Simulation summary

formula & case & method & remark & log10 uptake-rate ratio, W(110) over Si$_{3}$N$_{4}$, at 150 °C (lower bound) & log10 uptake-rate ratio, W(110) over Si$_{3}$N$_{4}$, at 350 °C (lower bound) & upper bound on log10 of the uptake-rate ratio, W(110) to Si$_{3}$N$_{4}$, at 150 °C & upper bound on log10 of the uptake-rate ratio, W(110) to Si$_{3}$N$_{4}$, at 350 °C \\
\hline
uncovered W(110) vs. NH$_{2}$/NH-terminated amorphous Si$_{3}$N$_{4}$ (4.3 and 4.3 per nm² respectively) & initial uptake of HfCl4 after the inhibitor butanoic acid (100 Pa; a layer with a one-molecule gap in each cell wherever it stays), p$_{precursor}$ = 10 Pa & transition-state theory on rev-vdW-DF2//r2SCAN+rVV10 (no better than guessing on published processes) & this method missed its lab check on sticking probabilities; first steps on ideal surfaces, not a film's selectivity; one patch of a glass that a learned potential made; the limits are for a further step that takes 1 s or no time; the slab has a lower form; this approach missed its lab check on selectivity; uptake on W(110) is rough & 0.0 & 5.4 & 8.8 & 7.5 \\